First-principles data

GGA-PBEsol run on TaNb2N3 (P-6m2), W substituting for Ta, 1 in 4 finished: unit-cell parameter a = 2.926 Å, cell length c = 8.570 Å, mean dopant-site bond length (CN = 6) = 2.188 Å, per-atom volume change ΔV/V0 = -0.564 %
GGA-PBEsol run on CaF2-type cobalt disilicide, Mn_Co defect, substituted fraction x = 1/8 finished: unit-cell parameter a = 5.325 Å, mean dopant-site bond length (CN = 8) = 2.327 Å, per-atom volume change ΔV/V0 = 1.067 %
GGA-PBEsol run on bismuth orthotantalate (I41/amd, no. 141) finished: unit-cell parameter a = 7.449 Å, cell length c = 6.758 Å, ρ = 8.040 g/cc, average nearest-neighbor distance = 1.938 Å, separation of the closest pair of atoms = 1.853 Å; vs expt.: BiTaO4 (phase not stated): density = 9.149 g/cm³ (from XRD lattice parameters)
LDA run on AgCuAl6 (P4/mmm, no. 123) finished: unit-cell parameter a = 5.569 Å, cell length c = 3.931 Å